AlI₃/Mo(111) adsorption system by rev-vdW-DF2 (remark: this method missed its lab check on binding energies) => harmonic free energy of adsorption at 10 Pa (200 °C) -3.28 eV, harmonic free energy of adsorption at 10 Pa (300 °C) -3.01 eV, harmonic free energy of adsorption at 10 Pa (400 °C) -2.74 eV
Si-terminated TiSi(210) slab with SiBrI₃ adsorbed (bulk axes b < c < a) by rev-vdW-DF2 (remark: this method missed its lab check on binding energies; an adsorbate has partly split; some starts fell apart, so it may be short-lived) => harmonic free energy of adsorption at 10 Pa (200 °C) -1.08 eV, harmonic free energy of adsorption at 10 Pa (300 °C) -0.82 eV, harmonic free energy of adsorption at 10 Pa (400 °C) -0.57 eV
AlHF2 adsorbed on Al/Co-terminated CoAl(110) by RPBE//rev-vdW-DF2 (remark: the same calculation in rev-vdW-DF2 missed its lab check on binding energies) => harmonic free energy of adsorption at 10 Pa (200 °C) -0.79 eV, harmonic free energy of adsorption at 10 Pa (300 °C) -0.54 eV, harmonic free energy of adsorption at 10 Pa (400 °C) -0.29 eV
N2H4 adsorbed on Ru(10-15) by RPBE//rev-vdW-DF2 (remark: the same calculation in rev-vdW-DF2 missed its lab check on binding energies) => harmonic free energy of adsorption at 10 Pa (200 °C) 0.08 eV, harmonic free energy of adsorption at 10 Pa (300 °C) 0.33 eV, harmonic free energy of adsorption at 10 Pa (400 °C) 0.58 eV
Si2H6 adsorbed on Si-terminated C49-TiSi2(021) (axes a < c < b) by r2SCAN+rVV10//rev-vdW-DF2 (remark: the same calculation in rev-vdW-DF2 missed its lab check on binding energies) => harmonic free energy of adsorption at 10 Pa (200 °C) 0.81 eV, harmonic free energy of adsorption at 10 Pa (300 °C) 1.05 eV, harmonic free energy of adsorption at 10 Pa (400 °C) 1.27 eV
SiH₃F adsorbate on the silicon-terminated (112) face of tetragonal-phase WSi₂ by optB88-vdW//rev-vdW-DF2 (remark: the same calculation in rev-vdW-DF2 missed its lab check on binding energies) => harmonic free energy of adsorption at 10 Pa (200 °C) 0.73 eV, harmonic free energy of adsorption at 10 Pa (300 °C) 0.93 eV, harmonic free energy of adsorption at 10 Pa (400 °C) 1.13 eV
AlCp adsorbed on Al/Ni-terminated NiAl(110) by rev-vdW-DF2 (remark: this method missed its lab check on binding energies) => harmonic free energy of adsorption at 10 Pa (200 °C) -1.11 eV, harmonic free energy of adsorption at 10 Pa (300 °C) -0.87 eV, harmonic free energy of adsorption at 10 Pa (400 °C) -0.63 eV
Si-terminated HfSi(210) slab with CH₃CH₂CH₂CH₃ adsorbed (bulk axes b < c < a) by optB88-vdW//rev-vdW-DF2 (remark: the same calculation in rev-vdW-DF2 missed its lab check on binding energies) => harmonic free energy of adsorption at 10 Pa (200 °C) 0.55 eV, harmonic free energy of adsorption at 10 Pa (300 °C) 0.78 eV, harmonic free energy of adsorption at 10 Pa (400 °C) 1.01 eV
CH₃CHCH₂ adsorbed on the Co/Si-terminated CoSi₂(110) surface by rev-vdW-DF2 (remark: this method missed its lab check on binding energies) => harmonic free energy of adsorption at 10 Pa (200 °C) 0.00 eV, harmonic free energy of adsorption at 10 Pa (300 °C) 0.27 eV, harmonic free energy of adsorption at 10 Pa (400 °C) 0.55 eV
H2O2 adsorbed on Ni(111) by r2SCAN+rVV10//rev-vdW-DF2 (remark: the same calculation in rev-vdW-DF2 missed its lab check on binding energies) => harmonic free energy of adsorption at 10 Pa (200 °C) 0.37 eV, harmonic free energy of adsorption at 10 Pa (300 °C) 0.59 eV, harmonic free energy of adsorption at 10 Pa (400 °C) 0.81 eV
AlH2(CH3) adsorbed on Al-terminated θ-CuAl2(001) by r2SCAN+rVV10//rev-vdW-DF2 (remark: the same calculation in rev-vdW-DF2 missed its lab check on binding energies) => harmonic free energy of adsorption at 10 Pa (200 °C) -0.83 eV, harmonic free energy of adsorption at 10 Pa (300 °C) -0.56 eV, harmonic free energy of adsorption at 10 Pa (400 °C) -0.30 eV
I2 adsorbed on the Ni/Si-terminated NiSi(111) surface by rev-vdW-DF2 (remark: this method missed its lab check on binding energies; some starts fell apart, so it may be short-lived) => harmonic free energy of adsorption at 10 Pa (200 °C) 0.15 eV, harmonic free energy of adsorption at 10 Pa (300 °C) 0.38 eV, harmonic free energy of adsorption at 10 Pa (400 °C) 0.60 eV